Calculated properties

Task: estimate the HSE06 result for CdInAlSe4 (space group I-4).
Answer: calculated minimum direct band gap 2.35 eV

Task: estimate the PBEsol+DMFT at 600 K with a fixed double counting, paramagnetic result for Ti4NbIn3 (space group I4/mmm).
Answer: energy gap from paramagnetic DMFT 0.0 eV, m*/m_DFT from DMFT 1.30, Sommerfeld parameter γ per f.u. in dynamical mean-field theory (DMFT) 12.9 mJ/(mol K²), maximum DMFT instantaneous local moment √⟨m_z²⟩ 1.69 Bohr magnetons and largest persistent on-site moment along one axis in the paramagnetic DMFT solution 0.20 Bohr magnetons